Computed values

Q: What does DFT (r2SCAN) give for the O-Ge pair (O_i–Ge_Al) in corundum (Al2O3) (charge state -3) (remark: such values missed their lab check, which had only other elements)?
A: The aluminum 2p initial-state core-level shift (CLS) in binding energy with respect to the pristine crystal, for the one atom with the lower value among 2 inequivalent types 1.7 Å from the center of the defect is -0.88 eV, the initial-state Al 2p core-level shift (CLS, binding-energy scale) from pristine bulk for one atom in the shell 1.7 Å from the defect center, higher in value of the shell's 2 site classes is -0.76 eV, the initial-state Al 2p core-level shift ΔEB with respect to the perfect crystal for the atom at 2.0 Å from the defect centre is -1.13 eV, the initial-state Al 2p core-level shift ΔEB with respect to the perfect crystal for the atom at 2.7 Å from the defect centre is -0.81 eV and the initial-state Al 2p core-level shift ΔEB with respect to the perfect crystal for the atom at 3.7 Å from the defect centre is -0.79 eV.

Task: estimate the DFT (r2SCAN) result for antisite N on the Al sublattice (N_Al) in w-AlN (charge state +2) (remark: such values missed their lab check, which had only other elements).
Answer: initial-state Al 2p core-level binding-energy shift relative to the perfect crystal, averaged over 3 atoms 3.0 Å from the defect center 1.19 eV, average initial-state Al 2p core-level shift (CLS, binding-energy scale) from pristine bulk for 3 atoms in the shell 3.1 Å from the defect center, lower in value of the shell's 2 environments 1.14 eV and initial-state Al 2p core-level binding energy shift relative to the pristine crystal, averaged over 6 atoms at 3.1 Å from the defect center (higher value of 2 inequivalent site types at that distance) 1.23 eV